DFT results

With PET-OMat-S (machine-learned potential), we obtain for InK3Br4 in No. 139 a formation enthalpy of -1.6 eV per atom.
Calculations on Y2CSe in No. 166 with HISS yield a calculated E_gap of 0.7 eV.
Calculations on MoTa2Si6 in No. 21 with r2SCAN yield a formation enthalpy of -0.4 eV per atom.
Calculations on Zr2VC2N in P-3m1 with OFR2 yield a cell volume per atom of 11 Å³ per atom.